Simulation summary

Nb5SiB2 [I4/mcm] was studied in DFT-r2SCAN, where its bulk modulus B equals 227 GPa.
Hf2TiN [Immm] was studied in DFT-r2SCAN, where its bulk modulus B equals 166 GPa.